Computed values

compound	space group	experiment	functional	remark	E_f [eV atom⁻¹]
HfSe2Br2	C2/m	-	LDA	doubtful: it includes the strain energy of another functional's geometry	-1.3
MgTi4InN2	#187	-	r²SCAN+SOC	-	-1.1
Li2Ge	#63	-	OFR2	-	-0.3
ordered Ag2Si0.5Ge0.5Te3	#8	-	PBEsol	-	0.0
Mg3SeS2	Cmcm	-	LDA	doubtful: it includes the strain energy of another functional's geometry	-1.5
ScBN2	#10	-	r²SCAN	-	-0.6
BiSbTe3	Cm	-	r²SCAN+D3(BJ)	-	-0.2
SnGeTiO6	#149	-	LAK	-	-2.4
Cs2PbZn2Te4	#12	-	BLYP	doubtful: it includes the strain energy of another functional's geometry	-0.7
Ba2Sr2Li3AgAs4	Imm2	-	MS1	doubtful: it includes the strain energy of another functional's geometry	-1.0
Rh4SiP	#166	-	r²SCAN+SOC	-	-0.8
PdNiSi4	R-3m	-	TPSS	-	-0.2
Al2S2Te	#12	-	rVV10	-	-0.9
GaTaO4	Pnc2	-	SCAN	doubtful: it includes the strain energy of another functional's geometry	-2.7
LiAg3ZrSe4	#215	-	PBEsol	-	-0.7
zinc blende gallium(III) phosphide	-	formation enthalpy -24.8 kcal/mol (sphalerite, 298 K, from cell with red phosphorus, emf)	rSCAN	-	-0.5
ordered BaZn1.5Cd0.5O3	#5	-	MACE-MPA-0 (machine-learned potential)	-	-1.8
ordered Mg0.25Zn0.75S0.75Se0.25	#8	-	LDA	doubtful: it includes the strain energy of another functional's geometry	-1.0
CdTi	#187	-	MACE-MPA-0 (machine-learned potential)	-	0.0
TaV2C2	#166	-	r²SCAN	-	-0.6
Sn3Ge3S3Te2Se	#8	-	r²SCAN	-	-0.2
Ga2Ge2O7	C2/m	-	r²SCAN	-	-1.9
Mg3HfTi2N6	C2/m	-	mBEEF	-	-1.5
BaSrTlTaO6	#216	-	PBEsol	-	-2.5
Mn5Rh	P-62m	-	OFR2	-	0.0
TaNi2Cu	I4/mmm	-	MACE-MPA-0 (machine-learned potential)	-	-0.2
CuAlSiSe4	#82	-	PBEsol	-	-0.5
ordered Mg0.75Cd0.25Se0.5Te0.5	#160	-	r²SCAN+SOC	-	-1.1
Cd2Hg4STe5	#156	-	PET-OMAD-S (machine-learned potential)	-	-0.2
Cs2HgPbS4	#5	-	LAK	doubtful: it includes the strain energy of another functional's geometry	-0.8
Ga2SbTe2Se2	#8	-	LDA	doubtful: it includes the strain energy of another functional's geometry	-0.2
CaAg2Se2	#164	-	RPA@r²SCAN	-	-1.0